{"formula": "(101) surface of α-cristobalite SiO2 with 4.9 Q³ silanols/nm²", "case": "band of the O-H stretch of OH bonded to Si (one mode per cell) at the reacting site after the step O-HfI3* + H → O-HfI2* + HI (earlier: HfI4 binds at O-H and loses I as HI), slab model with a cell area of 1.6 nm²", "xc": "rev-vdW-DF2", "remark": "the product may have lower forms", "mean length of the stretching bonds [Å]": 0.972}